Formula; Symmetry; System; Method; Volume [Å³/atom]
Cd2AsI; #156; -; SevenNet-0 (machine-learned potential); 36.3
half-Heusler HfPtGe; F-43m; -; GGA-PBEsol; 19.0
intermetallic Ti6AgAu; #123; 33% unlike-species pairs, P4/mmm ordering; r²SCAN; 16.8
lead titanium manganese oxide Pb2TiMnO6; #123; -; SevenNet-l3i5 (machine-learned potential); 12.3